DFT results

r2SCAN predicts that Ti2CO in Fd-3m, No. 227 has a density of 5.14 g/cm3, a ΔE vs. competing phases of -66 meV atom⁻¹, a cohesive energy per atom of 6.91 eV per atom and a D(EF) of 0.34 per eV per atom.

PBE gives Y4AsP2 in P2/m, No. 10 a density of 4.51 g/cm3, a ΔE vs. competing phases of 20 meV atom⁻¹, a cohesive energy per atom of 5.19 eV per atom and a D(EF) of 0.48 per eV per atom.

r2SCAN predicts that Pd5MnP in P4/mmm, No. 123 has a density of 9.83 g/cm3, a ΔE vs. competing phases of -42 meV atom⁻¹, a cohesive energy per atom of 4.40 eV per atom and a D(EF) of 0.25 per eV per atom.

PBE+D3 predicts that P2NH3S2 in P1 has a density of 1.87 g/cm3.

r2SCAN+rVV10 predicts that BaPdSe2O6 in C2/c, No. 15 has a density of 4.93 g/cm3, a ΔE vs. competing phases of 15 meV atom⁻¹ and a cohesive energy per atom of 4.34 eV per atom.

r2SCAN predicts that GdCe2As2 in R-3m, No. 166 has a density of 6.56 g/cm3, a cohesive energy per atom of 4.79 eV per atom and a D(EF) of 2.71 per eV per atom.

PBE gives VSrKS4 in P2_1, No. 4 a density of 2.60 g/cm3, a ΔE vs. competing phases of -42 meV atom⁻¹ and a cohesive energy per atom of 4.25 eV per atom.

r2SCAN gives Ti2YLaO6 in P2_1/m, No. 11 a density of 5.79 g/cm3, a ΔE vs. competing phases of 30 meV atom⁻¹ and a cohesive energy per atom of 6.95 eV per atom.

r2SCAN gives InPd2Dy in Fm-3m, No. 225 a density of 10.63 g/cm3, a ΔE vs. competing phases of 6 meV atom⁻¹ and a D(EF) of 0.48 per eV per atom.

r2SCAN gives Mn2AsSe in I4_1/amd, No. 141 a density of 5.76 g/cm3, a ΔE vs. competing phases of 104 meV atom⁻¹, a cohesive energy per atom of 3.55 eV per atom and a D(EF) of 0.28 per eV per atom.

r2SCAN predicts that TaTlS3 in P6_3mc, No. 186 has a density of 6.31 g/cm3, a ΔE vs. competing phases of 64 meV atom⁻¹ and a cohesive energy per atom of 4.65 eV per atom.

r2SCAN gives TlNaO2 in R-3m, No. 166 a density of 8.03 g/cm3, a ΔE vs. competing phases of -151 meV atom⁻¹ and a cohesive energy per atom of 3.41 eV per atom.

r2SCAN gives K2CrMnP2 in Pccm a density of 3.02 g/cm3, a ΔE vs. competing phases of 27 meV atom⁻¹, a cohesive energy per atom of 3.09 eV per atom and a D(EF) of 0.37 per eV per atom.

r2SCAN predicts that MgBF4Br in P4_2/mmc, No. 131 has a density of 2.69 g/cm3 and a cohesive energy per atom of 4.75 eV per atom.

r2SCAN predicts that NaBiMgIrO6 in R3 has a density of 7.57 g/cm3 and a cohesive energy per atom of 4.45 eV per atom.

r2SCAN predicts that chalcopyrite CuBSe2 has a density of 5.71 g/cm3, a ΔE vs. competing phases of 42 meV atom⁻¹ and a cohesive energy per atom of 3.97 eV per atom.

r2SCAN predicts that Mn2LuB2 in I4/mmm, No. 139 has a density of 8.70 g/cm3, a cohesive energy per atom of 5.08 eV per atom and a D(EF) of 0.401 per eV per atom.

Measurements on CrHgO4 (monoclinic) find a density of 6.06 g/cm³ (298 K). r2SCAN+U predicts that beta-CrHgO4 has a density of 5.84 g/cm3.

r2SCAN predicts that Mn5Ge3N8 in P2221 has a density of 5.42 g/cm3, a ΔE vs. competing phases of 43 meV atom⁻¹, a cohesive energy per atom of 4.54 eV per atom and a D(EF) of 0.12 per eV per atom.

r2SCAN gives LiSn2N3 in Cmc21 a density of 5.62 g/cm3 and a cohesive energy per atom of 3.87 eV per atom.

PBE gives CrHSeS in Imma, No. 74 a density of 3.96 g/cm3, a ΔE vs. competing phases of 48 meV atom⁻¹ and a cohesive energy per atom of 3.41 eV per atom.

As measured, CrO3 (Ama2) has a density of 2.74 g/cm³. r2SCAN+U gives CrO3 in Ama2, No. 40 a density of 2.82 g/cm3 and a ΔE vs. competing phases of 64 meV atom⁻¹.

r2SCAN+U predicts that CrLi2F4 in Immm, No. 71 has a density of 2.77 g/cm3.

r2SCAN predicts that Sc4In2TeO12 in P1 has a density of 5.45 g/cm3, a ΔE vs. competing phases of 18 meV atom⁻¹ and a cohesive energy per atom of 5.79 eV per atom.